{"formula": "AgNb2PS10", "sg": "C2/c", "xc": "r2SCAN+rVV10", "mean Bader charge (Ag) [e]": 0.50, "mean Bader charge (Nb) [e]": 1.71, "mean Bader charge (P) [e]": 1.58, "mean Bader charge (S) [e]": -0.55}